DFT results

| crystal | symmetry | method | result |
|---|---|---|---|
| monoclinic Ca3 Pd1 Sn3 | C2/m | DFT (r2SCAN) | electrons per atom (filled shells, Pd 4d) 9.4; band centre from the Fermi level (filled shells, Pd 4d) -3.06 eV; electrons per atom (filled shells, Sn 5s) 1.6; band centre from the Fermi level (filled shells, Sn 5s) -7.33 eV; electrons per atom (filled shells, Sn 5p) 3.5; band centre from the Fermi level (filled shells, Sn 5p) -2.12 eV |
| monoclinic Nb1 Ru1 Te2 | P21/c | r2SCAN+rVV10 | electrons per atom (filled shells, Te 5p) 4.1; band centre from the Fermi level (filled shells, Te 5p) -3.54 eV |
| tetragonal Ca5 La1 Sr4 | P4/mmm | DFT (r2SCAN) | electrons per atom (filled shells, La 5d) 2.7; band centre from the Fermi level (filled shells, La 5d) -0.75 eV; electrons per atom (filled shells, La 4f) 0.1; band centre from the Fermi level (filled shells, La 4f) -0.39 eV |
| monoclinic O5 P1 Sb1 | C2/c | DFT (r2SCAN) | electrons per atom (filled shells, O 2p) 5.0; band centre from the valence band top (filled shells, O 2p) -2.59 eV |
| Y2CrC2 | C2/m | DFT (r2SCAN) | electrons per atom (filled shells, Y 4d) 1.9; electrons per atom (filled shells, Cr 3d) 4.9; band centre from the Fermi level (filled shells, Cr 3d) -2.37 eV; electrons per atom (filled shells, C 2p) 3.3; band centre from the Fermi level (filled shells, C 2p) -2.76 eV |
| monoclinic La1 Rb1 Se4 Ti1 | P21/m | r2SCAN+rVV10 | electrons per atom (filled shells, Rb 4p) 6.0; band centre from the valence band top (filled shells, Rb 4p) -10.21 eV; electrons per atom (filled shells, La 5d) 1.8; electrons per atom (filled shells, La 4f) 0.2; band centre from the valence band top (filled shells, La 4f) -1.19 eV; electrons per atom (filled shells, Ti 3d) 2.7 |
| LaCoAg | C2/m | DFT (r2SCAN) | electrons per atom (filled shells, La 5d) 2.4; band centre from the Fermi level (filled shells, La 5d) -2.05 eV; electrons per atom (filled shells, La 4f) 0.2; band centre from the Fermi level (filled shells, La 4f) -1.69 eV; electrons per atom (filled shells, Co 3d) 7.9; band centre from the Fermi level (filled shells, Co 3d) -1.96 eV |
| BiScO3 | Pnma | DFT (r2SCAN) | electrons per atom (filled shells, Bi 6s) 1.8; band centre from the valence band top (filled shells, Bi 6s) -8.11 eV; electrons per atom (filled shells, Bi 6p) 1.3; band centre from the valence band top (filled shells, Bi 6p) -3.77 eV; electrons per atom (filled shells, Sc 3d) 1.2; band centre from the valence band top (filled shells, Sc 3d) -3.07 eV |
| cubic Co4 In1 Zr1 | F-43m | DFT (r2SCAN) | electrons per atom (filled shells, Zr 4d) 3.3; band centre from the Fermi level (filled shells, Zr 4d) -2.68 eV; electrons per atom (filled shells, Co 3d) 7.7; band centre from the Fermi level (filled shells, Co 3d) -2.74 eV; electrons per atom (filled shells, In 5s) 1.2; band centre from the Fermi level (filled shells, In 5s) -6.94 eV |
| tetragonal Au1 Rh2 Zr3 | P4/mmm | DFT (r2SCAN) | electrons per atom (filled shells, Zr 4d) 3.0; band centre from the Fermi level (filled shells, Zr 4d) -2.72 eV; electrons per atom (filled shells, Rh 4d) 8.3; band centre from the Fermi level (filled shells, Rh 4d) -3.27 eV; electrons per atom (filled shells, Au 5d) 9.5; band centre from the Fermi level (filled shells, Au 5d) -5.25 eV |
| Zr4N3 | C2/m | DFT (r2SCAN) | electrons per atom (filled shells, Zr 4d) 2.6; band centre from the Fermi level (filled shells, Zr 4d) -3.23 eV; electrons per atom (filled shells, N 2p) 4.1; band centre from the Fermi level (filled shells, N 2p) -5.27 eV |
| tetragonal Rb6 S17 Sn5 Zn4 | I-4m2 | r2SCAN+rVV10 | electrons per atom (filled shells, Sn 5p) 2.0; electrons per atom (filled shells, S 3p) 4.9; band centre from the valence band top (filled shells, S 3p) -1.69 eV |
| tetragonal K1 Li1 Mn1 Se2 | I-4m2 | DFT (r2SCAN) | electrons per atom (filled shells, K 3p) 6.0; band centre from the valence band top (filled shells, K 3p) -14.01 eV; electrons per atom (filled shells, Mn 3d) 5.4; band centre from the valence band top (filled shells, Mn 3d) -2.57 eV; electrons per atom (filled shells, Se 4p) 5.2; band centre from the valence band top (filled shells, Se 4p) -2.19 eV |
| monoclinic Pd1 Sc6 Zn3 | P21/m | DFT (r2SCAN) | electrons per atom (filled shells, Sc 3d) 2.0; band centre from the Fermi level (filled shells, Sc 3d) -1.47 eV; electrons per atom (filled shells, Pd 4d) 9.2; band centre from the Fermi level (filled shells, Pd 4d) -3.81 eV; electrons per atom (filled shells, Zn 3d) 9.9; band centre from the Fermi level (filled shells, Zn 3d) -7.18 eV |
| orthorhombic ordered Rb0.8K0.2At | Immm | r2SCAN+rVV10 | electrons per atom (filled shells, Rb 4p) 6.0; band centre from the valence band top (filled shells, Rb 4p) -9.81 eV; electrons per atom (filled shells, K 3p) 6.0; band centre from the valence band top (filled shells, K 3p) -12.68 eV; electrons per atom (filled shells, At 6p) 5.7; band centre from the valence band top (filled shells, At 6p) -0.53 eV |
| orthorhombic neptunium diantimonide | Cmce | r2SCAN+rVV10 | electrons per atom (filled shells, Np 6d) 2.4; electrons per atom (filled shells, Np 5f) 4.1; band centre from the Fermi level (filled shells, Np 5f) -0.81 eV; electrons per atom (filled shells, Sb 5s) 1.5; band centre from the Fermi level (filled shells, Sb 5s) -9.10 eV; electrons per atom (filled shells, Sb 5p) 3.3 |